MnSe (space group R-3m), Sb(Mn), 1 in 14; PET-OMat-S (machine-learned potential); substitution energy 1.11 eV
Mg3Zn2O5 (space group R-3m), Bi(Zn), 1 in 14; PET-MAD-S 1.6 (machine-learned potential); substitution energy 3.88 eV